Simulation summary

Pd at infinite dilution in beta-WB was studied in r²SCAN, where its palladium heat of solution equals 1.03 eV, its enthalpy of solution of Pd at saturation equals 1.26 eV and its V(cell with one Pd solute) − V(pristine cell) equals 0.6 Å3.

Within r²SCAN, a dilute Pd solute in Hf2N [P42/mnm] is found to have a palladium heat of solution of 2.44 eV, an enthalpy of solution of Pd at saturation of 3.98 eV and a V(cell with one Pd solute) − V(pristine cell) of -1.3 Å3.

Within r²SCAN, a dilute Pd solute in Mo4N3 [Imm2] is found to have a palladium heat of solution of 1.54 eV, an enthalpy of solution of Pd at saturation of 1.71 eV and a V(cell with one Pd solute) − V(pristine cell) of 1.4 Å3.

Within r²SCAN, Pd at infinite dilution in Hf3TiN4 [R-3m] is found to have a palladium heat of solution of 1.87 eV, an enthalpy of solution of Pd at saturation of 2.35 eV and a V(cell with one Pd solute) − V(pristine cell) of 2.9 Å3.

Within r²SCAN, Pd at infinite dilution in Co5Si2B [I4/mcm] is found to have a palladium heat of solution of 0.60 eV, an enthalpy of solution of Pd at saturation of 1.13 eV and a V(cell with one Pd solute) − V(pristine cell) of 5.7 Å3.

Within r²SCAN, Pd at infinite dilution in Zr5BN4 [I4/m] is found to have a palladium heat of solution of 1.91 eV, an enthalpy of solution of Pd at saturation of 3.03 eV and a V(cell with one Pd solute) − V(pristine cell) of 10.3 Å3.

Pd at infinite dilution in V9Fe3Ga4 [Pm] was studied in r²SCAN, where its palladium heat of solution equals -0.65 eV, its enthalpy of solution of Pd at saturation equals 0.32 eV and its V(cell with one Pd solute) − V(pristine cell) equals 2.5 Å3.

Within r²SCAN, Pd at infinite dilution in Ti2WRh9 [R3m] is found to have a palladium heat of solution of -0.12 eV, an enthalpy of solution of Pd at saturation of 0.20 eV and a V(cell with one Pd solute) − V(pristine cell) of 1.0 Å3.